DFT results

Task: estimate the r²SCAN result for Ni substituting for Zn (next to 6 La and 3 Mg) in MgLaZn in P31m (1 in 9).
Answer: lattice constant a 7.479 Å, lattice constant c 4.622 Å, mean distance from the doped site to its 9 nearest neighbours 3.035 Å and change in volume per atom -1.454 %

Q: What does HSE06 give for a film with its surfaces parallel to the (101) planes of EuRu2As2 (about 8 Å thick, with Si for the outermost As)?
A: The calculated band gap is 0.00 eV.

Q: What does r²SCAN give for Ca2IrAgC in P4/mmm?
A: The lattice constant a is 5.140 Å and the lattice constant c is 3.822 Å.

Q: What does PET-OMAD-S (machine-learned potential) give for CuSiAsS in R3m?
A: The bulk modulus is 82 GPa.

Q: What does PET-OMAD-S (machine-learned potential) give for sulfur substituting for chlorine (site 1 of 2) in Zr6NiCl15 in Im-3m (1 in 30)?
A: The substitution energy is 1.04 eV.

Q: What does r²SCAN give for a neutral Au-on-Bi antisite in MgAu5Bi in P4/mmm (28-atom cell, from the pure elements)?
A: The defect formation energy is 0.27 eV.

Task: estimate the LDA result for ordered MoSTe0.5Se0.5 in Imm2 (remark: doubtful: it includes the strain energy of another functional's geometry).
Answer: energy of formation -0.68 eV/atom

Task: estimate the BEEF-vdW result for the (110) surface of TiTaMoIr in F-43m (6.6 Å film) (remark: doubtful: it includes the strain energy of another functional's geometry).
Answer: surface energy 2.80 J/m2

Task: estimate the mTASK result for a neutral Br interstitial in KAs4O6Br in P6/mmm (36-atom cell).
Answer: net spin moment of the cell 1 μB and largest spin moment on one atom 0.391 μB

Task: estimate the PET-MAD-S 1.6+D3(BJ) (machine-learned potential) result for beryllium substituting for silicon in orthorhombic SiSe2 in Ibam (1 in 12).
Answer: substitution energy 1.66 eV

Q: What does r²SCAN give for ordered PbHf0.5Zr2.5O7 in Pm?
A: The mean electron mass is 1.03 m_e.

Q: What does r2SCAN+D3(BJ) give for the (100) surface of RbMgSb in P4/nmm (12.1 Å film) (remark: doubtful: it includes the strain energy of another functional's geometry)?
A: The surface energy is 0.55 J/m2.

Q: What does HSE06 give for the (11-20) surface of AgTlO2 in R-3m (8.6 Å film)?
A: The calculated band gap is 0.91 eV.

Task: estimate the PBEsol result for a neutral tin vacancy defect in SnSi5CGe5 in Pmm2 (48-atom cell).
Answer: density of states within about 0.4 eV of the Fermi level 0.146 states/eV per atom

Q: What does HSE06 give for a film with its surfaces parallel to the (110) planes of AgBSe2 (about 8 Å thick (on the ordered crystal's own axes))?
A: The calculated band gap is 2.44 eV.

Task: estimate the MS-B86bl result for a film with its surfaces parallel to the (110) planes of Ti3WRu2 (about 9 Å thick, with Pt for the outermost Ru).
Answer: density of states within about 0.2 eV of the Fermi level 0.970 states/eV per atom

Q: What does HISS+SOC give for a film with its surfaces parallel to the (100) planes of K2NaNbSe4 (about 12 Å thick (on the ordered crystal's own axes), with Te for the outermost Se)?
A: The calculated band gap is 2.27 eV.

Q: What does vdW-DF3-opt2 give for Cs2TcF6 in P-3m1 (remark: doubtful: the average over energy may be far from the value at the Fermi level itself, and can even change the other way)?
A: The density of states within about 0.2 eV of the Fermi level is 1.819 states/eV per atom.

Q: What does PBEsol give for CoNi6Sb in P4/mmm?
A: The density of states within about 0.4 eV of the Fermi level is 1.168 states/eV per atom, the spin polarisation near the Fermi level is -56.09 % and the largest spin moment on one atom is 1.883 μB.

Q: What does r²SCAN give for a neutral hafnium vacancy defect in Hf3Ta2Ga3 in P-31m (48-atom cell, from the pure elements)?
A: The defect formation energy is 4.38 eV.

Q: What does HLE16 give for the (11-20) surface of ordered In0.2Al0.8P0.8As0.2 in R3m (4.0 Å film)?
A: The electron affinity is 4.29 eV.

Q: What does r²SCAN give for a neutral molybdenum vacancy defect (next to 12 Fe, 3 Mo and 1 W) in ordered W0.25Mo0.75Fe2 in P3m1 (36-atom cell)?
A: The mean outward shift of the defect site's first shell of neighbours is -0.013 Å and the largest shift of a host atom is 0.039 Å.

Q: What does PET-OMAD-S (machine-learned potential) give for ordered Sc2S0.5Te2.5 in C2/m?
A: The volume is 26.2 Å³/atom.

Task: estimate the PBEsol result for AgCdGaTeSe2 in Cc.
Answer: energy of formation -0.37 eV/atom

Q: What does PBEsol give for a neutral B vacancy (next to 2 As and 2 P) in B4P2AsSb in Pmm2 (32-atom cell) (remark: doubtful: the moment doesn't fit the electron count, so bands are partly filled on this k-mesh)?
A: The calculated widest gap near the Fermi level is 0.275 eV and the calculated gap between filled and empty levels is 0.000 eV.

Task: estimate the r²SCAN result for the (110) surface of RuFeIrSi in F-43m (6.2 Å film).
Answer: surface energy 2.07 J/m2

Task: estimate the PET-OMat-S (machine-learned potential) result for Rh2CoSn in I4/mmm.
Answer: energy of formation -0.18 eV/atom

Task: estimate the HSE06 result for the (010) surface of Sc3SiSe2 in C2/c (17.2 Å film).
Answer: calculated band gap 0.00 eV

Task: estimate the PBEsol result for germanium substituting for nitrogen (site 2 of 2) in Mg3N2 in Ia-3 (1 in 16).
Answer: substitution energy 5.07 eV

Task: estimate the PBEsol result for a neutral rhodium-on-titanium antisite in TiRhCoIn in I-4m2 (32-atom cell, from the pure elements).
Answer: defect formation energy 1.98 eV

Q: What does rVV10 give for a 2D form of CrMnSe4 in P2/m (2 layers)?
A: The density of states within about 0.2 eV of the Fermi level is 0.398 states/eV per atom, the spin polarisation near the Fermi level is 68.95 % and the largest spin moment on one atom is 2.991 μB.

Task: estimate the r²SCAN result for nickel substituting for palladium in ZrPdIn5 in P4/mmm (1 in 4).
Answer: lattice constant a 4.583 Å, lattice constant c 7.290 Å, mean distance from the doped site to its 8 nearest neighbours 2.685 Å and change in volume per atom -1.338 %